C (#227), pair made of a substitutional germanium atom and a substitutional magnesium atom, charge -1, spin 1/2, about Cs symmetry, nucleus: C with 2 C at 1.44 Å, 1 Mg at 1.81 Å and 1 Ge at 2.01 Å, with the most spin | HSE06 | smallest-magnitude principal component of the carbon-13 HFC tensor: 96.7 MHz | intermediate-magnitude principal value of the ¹³C hyperfine tensor: 98.6 MHz | ¹³C hyperfine tensor eigenvalue with the largest absolute value: 243 MHz | core spin-polarisation contribution to the ¹³C Fermi contact term: -56.5 MHz
monoclinic HfO2 (P21/c), C on O's site next to Mg on Hf's site, charge 0, spin 1, on the O site with 3 Hf at a mean 2.08 Å, about C1 symmetry, nucleus: C with 1 O at 1.33 Å, 3 Hf at 2.34 to 2.74 Å and 1 Mg at 2.36 Å, part of the defect and with the most spin | HSE06 (remark: the ground state is unsure) | smallest-magnitude principal component of the carbon-13 HFC tensor: -11.4 MHz | intermediate-magnitude principal value of the ¹³C hyperfine tensor: 77.5 MHz | ¹³C hyperfine tensor eigenvalue with the largest absolute value: 89.9 MHz | core spin-polarisation contribution to the ¹³C Fermi contact term: -69.0 MHz
4H-SiC (#186), pair made of a boron-for-silicon substitution and fluorine at an interstitial site, 4H polytype, charge -1, spin 1/2, on the quasi-cubic site of Si, about C1 symmetry, nucleus: C with 4 Si at 1.88 to 1.91 Å, 3.31 Å from the atom with the most spin | HSE06 (remark: this charge is never the stable one) | smallest-magnitude principal component of the carbon-13 HFC tensor: 20.8 MHz | intermediate-magnitude principal value of the ¹³C hyperfine tensor: 21.0 MHz | ¹³C hyperfine tensor eigenvalue with the largest absolute value: 28.9 MHz | core spin-polarisation contribution to the ¹³C Fermi contact term: -2.22 MHz
h-BN (P63/mmc), C on B's site next to C on N's site, at the measured lattice, charge +1, spin 1/2, about C2v symmetry, nucleus: C with 2 N at 1.36 Å and 1 C at 1.43 Å, part of the defect, 1.43 Å from the atom with the most spin | HSE06 | smallest-magnitude principal component of the carbon-13 HFC tensor: -23.3 MHz | intermediate-magnitude principal value of the ¹³C hyperfine tensor: -23.7 MHz | ¹³C hyperfine tensor eigenvalue with the largest absolute value: -26.9 MHz | core spin-polarisation contribution to the ¹³C Fermi contact term: 0.91 MHz
α-Al₂O₃, pair made of a carbon-for-oxygen substitution and a silicon-for-aluminum substitution, charge +1, spin 1, about C1 symmetry, nucleus: C with 1 Si at 1.83 Å and 3 Al at 2.00 to 2.18 Å, part of the defect and with the most spin | HSE06 | smallest-magnitude principal component of the carbon-13 HFC tensor: -38.9 MHz | intermediate-magnitude principal value of the ¹³C hyperfine tensor: 62.3 MHz | ¹³C hyperfine tensor eigenvalue with the largest absolute value: 70.6 MHz | core spin-polarisation contribution to the ¹³C Fermi contact term: -79.1 MHz